Simulation summary

| formula | symmetry | case | theory | remark | result |
|---|---|---|---|---|---|
| tetragonal HgSnAs₂ (mercury tin arsenide) | #122 | Ge on the Sn site (GeSn), 1/8 substitution | LDA | doubtful: it includes the strain energy of another functional's geometry | substitution energy 0.17 eV |
| trigonal LiCeCu₂P₂ (lithium cerium copper phosphide) | #164 | (112̄0) face, t_film = 5.9 Å | PBEsol+SOC | - | surface energy 1.34 J/m² |
| cubic NiSSe | #198 | (001) face, t_film = 11.3 Å | MACE-MPA-0 (machine-learned potential) | - | surface energy 0.16 J/m² |
| monoclinic ordered Zr₀.₅Ti₀.₅N | #12 | (010) face, t_film = 4.7 Å | r2SCAN | - | surface energy 2.92 J/m² |
| monoclinic Pt₂GaSi (platinum gallium silicide) | #11 | (001) face, t_film = 18.7 Å | r2SCAN | - | density of states within about 0.2 eV of the Fermi level 0.289 states/eV per atom |
| Ba₄Ag₂N (barium silver nitride) | - | (010)-oriented film, ca. 12 Å thick, in the ordered crystal's own setting | PBEsol | - | density of states within about 0.2 eV of the Fermi level 0.868 states/eV per atom |
| monoclinic iron(II) diphosphate | #14 | (010) face, t_film = 4.9 Å | r2SCAN | - | largest spin moment on one atom 3.508 μB |
| orthorhombic PbTe₂ (lead telluride) | #58 | (001) face, t_film = 9.5 Å | HSE06 | doubtful: it includes the strain energy of another functional's geometry | surface energy 0.15 J/m² |
| tetragonal TaNiAl₂ intermetallic | #123 | (110) face, t_film = 6.0 Å | r2SCAN | - | work function 4.54 eV |
| tetragonal BCuO₂ | #122 | - | evGW@r2SCAN | - | calculated widest gap near the Fermi level 3.431 eV; calculated gap between filled and empty levels 3.431 eV |
| tetragonal ordered Mg₀.₅Zn₀.₅Sc | #123 | - | optB86b-vdW | - | density of states within about 0.2 eV of the Fermi level 1.069 states/eV per atom |
| monoclinic CaBi₂O₄ (calcium bismuth oxide) | #12 | - | PBEsol | - | lattice constant a 11.22 Å; lattice constant b 3.503 Å; lattice constant c 6.573 Å; density 7.235 g/cm³; mean distance to the nearest neighbour 2.207 Å; β of the conventional cell 111.9 ° |
| MoNi8 | I4/mmm | (100) surface, 7.4 Å film | HSE06 | - | density of states within about 0.2 eV of the Fermi level 0.332 states/eV per atom; spin polarisation near the Fermi level 14.01 %; largest spin moment on one atom 0.919 μB |
| tetragonal Ti₂FeCoSb₂ (titanium iron cobalt antimonide) | #122 | (110) face, t_film = 8.3 Å | r2SCAN | doubtful | electron affinity 4.04 eV |
| tetragonal Fe₂HfF₈ (iron hafnium fluoride) | #121 | (110) face, t_film = 3.5 Å | r2SCAN | - | net moment 0.73 μB per atom |
| tetragonal CrNi₅ intermetallic | #123 | - | TM | - | density of states within about 0.2 eV of the Fermi level 1.282 states/eV per atom; spin polarisation near the Fermi level -45.19 %; largest spin moment on one atom 0.709 μB |
| Ge2HfTiO6 | R3m | (11-20) surface, 8.4 Å film | HSE06 | - | surface energy 0.57 J/m² |
| trigonal CoAu₂Cu₃Sn₆ intermetallic | #156 | Cd on the Cu site (CdCu) (next to 1 Co, 1 Cu and 6 Sn), 1/9 substitution | r2SCAN+rVV10 | - | density of states within about 0.4 eV of the Fermi level 0.418 states/eV per atom |
| alpha-Sn | Fd-3m | Zn substituting for Sn, 1 in 32 | r2SCAN+rVV10 | doubtful | density of states within about 0.4 eV of the Fermi level 0.244 states/eV per atom |
| tetragonal AgZn₂AlS₄ (silver zinc aluminum sulfide) | #121 | Cd on the Zn site (CdZn), 1/8 substitution | r2SCAN | - | lattice constant a 5.577 Å; lattice constant c 10.66 Å; mean distance from the doped site to its 4 nearest neighbours 2.519 Å; change in volume per atom 1.667 % |
| cubic Nb₃Au intermetallic | #223 | neutral Au vacancy defect (VAu), 32-atom host supercell, Au-rich regime | PET-OMat-S (machine-learned potential) | - | defect formation energy 3.43 eV |
| Ca5Ag2Cd | Fmmm | Mg substituting for Ag, 1 in 8 | r2SCAN+SOC | - | density of states within about 0.4 eV of the Fermi level 0.689 states/eV per atom |
| orthorhombic Ag₃BGa₂O₁₂Zn₆ | #23 | - | r2SCAN | - | hole mass (harmonic mean over directions) 2.163 m_e; energy of mixing from AgZn2BO4 and AgZn2GaO4 in the I-42m structure 7.761 meV/atom |
| NaGaGeO4 | I-4 | neutral O interstitial, 35-atom cell | LDA | - | calculated widest gap near the Fermi level 2.325 eV; calculated gap between filled and empty levels 2.325 eV |
| tetragonal Al₃C₄FeLa₄N₄ | #121 | - | HSE06 | - | calculated band gap 0.00 eV |
| rhombohedral C₄Hf₈N | #166 | Bi on the Hf site (BiHf) (3-fold site), 1/16 substitution | r2SCAN+SOC | - | density of states within about 0.4 eV of the Fermi level 0.394 states/eV per atom |
| tetragonal Zr₂PdZn₂ intermetallic | #127 | neutral Zn-on-Pd antisite defect (ZnPd), 30-atom host supercell | r2SCAN | - | density of states within about 0.4 eV of the Fermi level 0.693 states/eV per atom |
| rhombohedral Sc₂BiSe (scandium bismuth selenide) | #160 | (112̄0) face, t_film = 7.8 Å | HSE06 | - | calculated smallest direct gap 0.432 eV |
| monoclinic AsIn₃PSb | #6 | - | r2SCAN | - | lattice constant a 7.590 Å; lattice constant b 4.375 Å; lattice constant c 10.71 Å |
| O1-nickel(IV) oxide | #164 | Br on the O site (BrO), x_Br = 16.7% | r2SCAN+D3(BJ) | - | lattice constant a 2.854 Å; lattice constant c 5.168 Å; mean distance from the doped site to its 3 nearest neighbours 2.430 Å; change in volume per atom 25.17 % |
| rhombohedral BiKSeTe | #160 | P on the Se site (PSe), 1/7 substitution | r2SCAN+D3(BJ) | doubtful: the moment doesn't fit the electron count, so bands are partly filled on this k-mesh | net spin moment of the cell 0.783 μB; largest spin moment on one atom 0.204 μB |
| KH2MnPO5 | Pmn21 | (100) surface, 8.5 Å film | r2SCAN | not the ground state | largest spin moment on one atom 4.564 μB |